Simulation summary

formula  space group  case  functional  remark  electron affinity [eV]
(112̄0) Li₂BaCaP₂ surface  P3̄m1  8.8 Å thick film  DFT (PBEsol)  -  2.10
Ca2Au2AsSb  P3m1  (11-20) surface, 4.5 Å film  MVS  -  2.91
(100) Bi₃InSe₆ surface  Cmc2₁  11.5 Å thick film  HSE06 hybrid DFT  -  3.51
Cd3Zn2SeTe4  I-4m2  (100) surface, 4.4 Å film  DFT (PBEsol)  -  3.66
(010) scandium(III) telluride surface  C2/m  12.2 Å thick film  r2SCAN+SOC  -  4.27
CsI2Br  Pnma  (001) surface, 14.5 Å film  TM  -  3.78
(112̄0) TlCrOsO₆ surface  P312  5.1 Å thick film  HSE06 hybrid DFT  -  4.21
HfSnSe₄  P2₁/m  2D form, 1L  MS-B86bl  -  4.97
(112̄0) Zn₃S₂Te surface  P3m1  7.9 Å thick film  r2SCAN meta-GGA  -  3.37
Sn2HfF8  -  Pb substituting for Sn in a sheet, 1 in 8  HSE06 hybrid DFT  doubtful  1.36
AgBS2  -  (001) film, about 9 Å thick (on the ordered crystal's own axes), with Se for the outermost S  HSE06 hybrid DFT  -  3.87
NaIBr3  P-1  (100) surface, 11.1 Å film  DFT (PBEsol)  -  4.80